DFT results

When aqueous Si–N cleavage of the Si(OH)3-NH2 cluster model of SiN_x with water as the reactant and H3PO4 as the promoter (3 extra explicit H2O, [etchant] = 1 M, associative pathway) is calculated with ωB97M-V/SMD//B3LYP-D4 (remark: this method missed its lab check; the change with temperature is unreliable; another of the molecules may react from a side branch more easily; ωB97M-V's Si-N barriers are far below those from measured etch rates), the Gibbs energy barrier at 80 °C (largest rise from the reactants or any minimum reached first) is 32.9 kJ/mol, the log10 of the Eyring rate per bond in s⁻¹ (80 °C, 1 mol/L of etchant) is 8.0 and the Gibbs energy barrier at 160 °C (largest rise from the reactants or any minimum reached first) is 50.2 kJ/mol.

We ran ωB97M-V/SMD//B3LYP-D4 on the aqueous cleavage of the Hf-O bond of Hf(OH)3-OHf(OH)3 (a cluster model of HfO2) by HO2⁻ (keeping its O-O bond) (3 further explicit waters, etchant at 1 mol/L, a path on which the metal first binds the new group) (remark: this method missed its lab check; the change with temperature is unreliable; the metal has fewer neighbors than in many solids, so may react far more easily than its film; the metal may hold too few waters; ωB97M-V's barriers on metals are below measured ones; forms with a further bridge, which can be much lower, were left out) and found that its Gibbs energy barrier at 80 °C (largest rise from the reactants or any minimum reached first) is 47.6 kJ/mol and its log10 of the Eyring rate per bond in s⁻¹ (80 °C, 1 mol/L of etchant) is 5.8.

When H3PO4-mediated Si–O bond scission in aqueous SiF3-OZr(OH)3 (a molecular model of zirconium silicate) (3 extra explicit H2O, [etchant] = 1 M, associative pathway) is calculated with ωB97M-V/SMD//B3LYP-D4 (remark: this method missed its lab check; the change with temperature is unreliable; rough, as its top isn't a saddle; the metal has fewer neighbors than in many solids, so may react far more easily than its film; the metal may hold too few waters; forms with a further bridge, which can be much lower, were left out), the Gibbs energy barrier at 80 °C (largest rise from the reactants or any minimum reached first) is 55.4 kJ/mol, the log10 of the Eyring rate per bond in s⁻¹ (80 °C, 1 mol/L of etchant) is 4.7, the Gibbs energy barrier at 160 °C (largest rise from the reactants or any minimum reached first) is 54.9 kJ/mol and the log10 of the Eyring rate per bond in s⁻¹ (160 °C, 1 mol/L of etchant) is 6.3.

We ran ωB97M-V/SMD//B3LYP-D4 on Ti–N bond scission by HCl(aq) in the TiF3-NH2 cluster model of an oxidized Ti nitride surface (reactants plus 3 explicit H2O, preformed etchant complex conc. 1 M, incoming group attaches to the metal first) (remark: this method missed its lab check; the change with temperature is unreliable; the metal has fewer neighbors than in many solids, so may react far more easily than its film; the metal may hold too few waters; ωB97M-V's barriers on metals are below measured ones) and found that its Gibbs energy barrier at 80 °C (largest rise from the reactants or any minimum reached first) is 64.5 kJ/mol and its log10 of the Eyring rate per bond in s⁻¹ (80 °C, 1 mol/L of preassociated etchant) is 3.3.

When the aqueous oxidation of the Ge-Si bond of GeH2(SiH3)-SiH3 (a cluster model of SiGe) by H2O2 with H3O⁺ (3 further explicit waters, etchant at 1 mol/L, its parts already together, one-step oxidation) is calculated with ωB97M-V/SMD//B3LYP-D4 (remark: this method missed its lab check; the change with temperature is unreliable; ωB97M-V's barriers for Ge and SiGe are far above those from measured etch rates), the Gibbs energy barrier at 80 °C (largest rise from the reactants or any minimum reached first) is 140.6 kJ/mol and the log10 of the Eyring rate per bond in s⁻¹ (80 °C, 1 mol/L of preassociated etchant) is -7.9.

We ran ωB97M-V/SMD//B3LYP-D4 on the aqueous cleavage of the Si-O bond of SiF3-OSi(NH2)3 (a cluster model of silicon oxynitride) by H3PO4 (3 further explicit waters, etchant at 1 mol/L, associative path) (remark: this method missed its lab check; the change with temperature is unreliable) and found that its Gibbs energy barrier at 80 °C (largest rise from the reactants or any minimum reached first) is 26.5 kJ/mol, its log10 of the Eyring rate per bond in s⁻¹ (80 °C, 1 mol/L of etchant) is 8.9, its Gibbs energy barrier at 160 °C (largest rise from the reactants or any minimum reached first) is 34.8 kJ/mol and its log10 of the Eyring rate per bond in s⁻¹ (160 °C, 1 mol/L of etchant) is 8.8.

We ran ωB97M-V/SMD//B3LYP-D4 on the aqueous oxidation of the Ge-Ge bond of GeH2-Ge on an edge of a ten-atom cage cut from germanium and capped with H, as on a (100) face (a cluster model of germanium) by H2O2 (3 further explicit waters, etchant at 1 mol/L, one-step oxidation) (remark: this method missed its lab check; the change with temperature is unreliable; B3LYP-D4 and ωB97M-V disagree, so the saddle may be misplaced; probably too high, as this functional overestimates saddles with a long O-O bond; ωB97M-V's barriers for Ge and SiGe are far above those from measured etch rates) and found that its Gibbs energy barrier at 80 °C (largest rise from the reactants or any minimum reached first) is 183.0 kJ/mol and its log10 of the Eyring rate per bond in s⁻¹ (80 °C, 1 mol/L of etchant) is -14.2.

We ran ωB97M-V/SMD//B3LYP-D4 on the aqueous oxidation of the Ge-Si bond of Ge(SiH3)2(OH)-SiH3 (a cluster model of SiGe) by H2O2 with HF (3 further explicit waters, etchant at 1 mol/L, its parts already together, multistep oxidation) (remark: this method missed its lab check; the change with temperature is unreliable; ωB97M-V's barriers for Ge and SiGe are far above those from measured etch rates) and found that its Gibbs energy barrier at 80 °C (largest rise from the reactants or any minimum reached first) is 80.4 kJ/mol and its log10 of the Eyring rate per bond in s⁻¹ (80 °C, 1 mol/L of preassociated etchant) is 1.0.

When Si-Si bond cleavage in Si(SiH3)3-SiH3 (a cluster model of silicon) by OH⁻ in aqueous solution (3 extra explicit H2O, [etchant] = 1 M, associative pathway) is calculated with ωB97M-V/SMD//B3LYP-D4 (remark: this method missed its lab check; the change with temperature is unreliable), the Gibbs energy barrier at 80 °C (largest rise from the reactants or any minimum reached first) is 67.3 kJ/mol and the log10 of the Eyring rate per bond in s⁻¹ (80 °C, 1 mol/L of etchant) is 2.9.

We ran ωB97M-V/SMD//B3LYP-D4 on Al–O bond cleavage in Al(OH)F(H2O)-OAl(OH)2(H2O) (a cluster model of Al2O3) by HF in aqueous solution (plus 3 explicit H2O, etchant conc. 1 M, route beginning with attachment of the incoming group to the metal) (remark: this method missed its lab check; the change with temperature is unreliable; the metal has fewer neighbors than in many solids, so may react far more easily than its film; the metal may hold too few waters; ωB97M-V's barriers on metals are below measured ones; forms with a further bridge, which can be much lower, were left out) and found that its Gibbs energy barrier at 80 °C (largest rise from the reactants or any minimum reached first) is 51.0 kJ/mol and its log10 of the Eyring rate per bond in s⁻¹ (80 °C, 1 mol/L of etchant) is 5.3.

We ran ωB97M-V/SMD//B3LYP-D4 on the Ge-Ge bond scission of the Ge model cluster GeH(GeH3)(OH)-GeH3 by H3O⁺-mediated acid hydrolysis in water (direct mechanism with no adduct intermediate, 3 additional explicit waters, etchant concentration 1 mol/L) (remark: this method missed its lab check; the change with temperature is unreliable; probably too high, as the hydronium must stay beside the bond; ωB97M-V's barriers for Ge and SiGe are far above those from measured etch rates) and found that its Gibbs energy barrier at 80 °C (largest rise from the reactants or any minimum reached first) is 179.4 kJ/mol, its log10 of the Eyring rate per bond in s⁻¹ (80 °C, 1 mol/L of etchant) is -13.7, its Gibbs energy barrier at 160 °C (largest rise from the reactants or any minimum reached first) is 194.9 kJ/mol and its log10 of the Eyring rate per bond in s⁻¹ (160 °C, 1 mol/L of etchant) is -10.5.

When Zr–O bond cleavage in ZrF3-OZr(OH)3 (a cluster model of ZrO2) by HF in aqueous solution (plus 3 explicit H2O, etchant conc. 1 M, route beginning with attachment of the incoming group to the metal) is calculated with ωB97M-V/SMD//B3LYP-D4 (remark: this method missed its lab check; the change with temperature is unreliable; the metal has fewer neighbors than in many solids, so may react far more easily than its film; the metal may hold too few waters; ωB97M-V's barriers on metals are below measured ones; forms with a further bridge, which can be much lower, were left out), the Gibbs energy barrier at 80 °C (largest rise from the reactants or any minimum reached first) is 69.1 kJ/mol and the log10 of the Eyring rate per bond in s⁻¹ (80 °C, 1 mol/L of etchant) is 2.6.